BaSeS3 (space group P21/m), (001) surface, 13.6 Å film by r2SCAN+D3(BJ) => calculated VBM–CBM gap 1.4 eV
tetragonal Ru2Al3 (space group I4/mmm), neutral aluminum vacancy (V_Al) (next to 9 Al and 5 Ru), periodic cell with 25 atoms by DFT (PBEsol) => D(E) averaged from about 0.4 eV below to about 0.4 eV above EF 0.463 states/eV per atom
orthorhombic TiGeSi (space group F222), gallium-on-silicon substitution (Ga_Si), 1/12 substitution by DFT (PBEsol) => D(E) averaged from about 0.4 eV below to about 0.4 eV above EF 0.388 states/eV per atom
trigonal Al6As5P (10-10) surface (space group P31m), thickness t = 12.0 Å by WC (remark: doubtful: it includes the strain energy of another functional's geometry) => surface energy σ 0.8 J/m^2
VTaO4 (space group Cmmm), (100) surface, 6.6 Å film by DFT-LDA (remark: doubtful: it includes the strain energy of another functional's geometry) => surface energy σ 1.2 J/m^2
VP, (10-10) slab, ~8 Å thick, outermost P replaced by S by DFT (PBEsol) => average nearest-neighbor distance 2.321 Å, vertical height h between the lowest and highest atoms 7.255 Å, first-neighbor distance from a substitutional site to the film's host atoms 2.389 Å
HfSn2Te3S2Se, sheet by DFT (r2SCAN) => D(E) averaged from about 0.4 eV below to about 0.4 eV above EF 0.209 states/eV per atom
CdMnCl4, 2D form by DFT (PBEsol) => lattice parameter along the a axis 3.719 Å, cell parameter along the b axis 6.477 Å, average nearest-neighbor distance 2.536 Å, vertical height h between the lowest and highest atoms 2.845 Å, mean interatomic distance between chlorine and its 3 nearest neighbouring atoms 2.572 Å
orthorhombic AlBN2 (010) surface (space group Pmc2_1), thickness t = 10.0 Å by DFT (PBEsol) => average nearest-neighbor distance 1.656 Å, z_max − z_min of the slab's atomic positions 8.153 Å, closest atom–atom distance 1.560 Å
monoclinic Ge2Hf3SiN8 (space group Pm) by DFT (PBE) => calculated VBM–CBM gap 2.0 eV
Co3Al2Fe (space group P-3m1) by DFT (PBE) (remark: doubtful: it includes the strain energy of another functional's geometry) => mixing enthalpy with respect to Pm-3m CoFe and Pm-3m CoAl -6.222 meV atom⁻¹
TiSi, (100) slab, ~13 Å thick, outermost Si replaced by Cu by DFT (PBE) => calculated VBM–CBM gap 0.0 eV